Simulation summary

At the r²SCAN-D4//ωB97X-D3(BJ) level, gaseous BH3(thf) (name: trihydrido(tetrahydrofuran)boron) (remark: not checked against measurements; the ion is at best metastable; a dipole-bound anion wouldn't show in this basis) shows an AEA to a weakly bound anionic complex of fragments of -0.29 eV.
According to ωB97M-V//ωB97X-D3(BJ), gaseous Si(allyl)F3 (name: (allyl)trifluorosilane) (remark: not checked against measurements; the ion is at best metastable) has an adiabatic electron affinity (AEA) of -0.72 eV and a VDE (anion) of 2.46 eV.
According to r²SCAN-D4//ωB97X-D3(BJ), gaseous AlMeI2 (name: diiodo(methyl)aluminium) (remark: not checked against measurements) has an adiabatic electron affinity (AEA) of 1.33 eV and a VDE (anion) of 2.24 eV.
At the B2GP-PLYP-D3(BJ)//ωB97X-D3(BJ) level, gaseous RuMeF (name: fluoro(methyl)ruthenium) (remark: not checked against measurements; a structure keeps a stray imaginary mode) shows an adiabatic electron affinity (AEA) of 1.84 eV and a VDE (anion) of 1.88 eV.